Simulation summary

rev-vdW-DF2 gives CoH(PF3)4_ad on the mixed Co–Si termination of CoSi(100) already covered by Si adatoms at an areal density of 15.4 nm⁻² (1.56 nm² surface supercell) (remark: the layer is metastable) a maximum Co-P bond length within the adsorbate of 2.08 angstrom, a maximum F-P bond length within the adsorbate of 1.58 angstrom and an internal Co-H bond length of the adsorbate of 1.53 angstrom.